Sc2Ru4Ga3 [C2/m] | r2SCAN meta-GGA | nearest neighbours (Ga–Ga) 2.46 Å | nearest neighbours (Ru–Ru) 2.46 Å | nearest neighbours (Ru–Ga) 2.48 Å | nearest neighbours (Sc–Ru) 2.63 Å
orthorhombic niobium digermanide [Fddd, #70] | r2SCAN meta-GGA | nearest neighbours (Ge–Ge) 2.60 Å | nearest neighbours (Nb–Ge) 2.67 Å